First-principles data

At the HLE16 level, Ca2AlGaTa2O10 (space group C2, monoclinic) shows an ε_∞ (isotropic average) of 3.711 and a long-wavelength index of refraction (isotropic average) of 1.927.
According to DFT-PBEsol, InGa6P7 (space group Imm2, orthorhombic) (+2.4% biaxial strain in the (001) plane, other dimensions held) (remark: doubtful) has an ε_∞ (isotropic average) of 11.31 and a long-wavelength index of refraction (isotropic average) of 3.363.
According to r2SCAN+D3(BJ), Mg2SiGeN4 (space group Pc, monoclinic) has an ε_∞ (isotropic average) of 4.341 and a long-wavelength index of refraction (isotropic average) of 2.083.
At the DFT-r2SCAN level, BiNbO4 (space group Cmc21, orthorhombic) (-1% biaxial strain in the (001) plane) shows an ε_∞ (isotropic average) of 5.875 and a long-wavelength index of refraction (isotropic average) of 2.424.